formula, symmetry, functional, energy of formation [eV per atom]
Ba3CrSe5, "P6_3/mcm, No. 193", r²SCAN, -1.78
LiMgNi2Ga2, "P-3m1, No. 164", r²SCAN, -0.34
MnPd12Bi3, "Im-3m, No. 229", r²SCAN, -0.28
malayaite (CaSnSiO5), -, r²SCAN, -2.75
Fe5Nb(PO4)6, "R3, No. 146", r2SCAN+U, -2.31
Zn2SeS, P-4m2, r2SCANh, -0.96
Ba2Pb3O8, "C2/m, No. 12", r²SCAN, -1.69
NaTa3O8, "Ibam, No. 72", r²SCAN, -3.02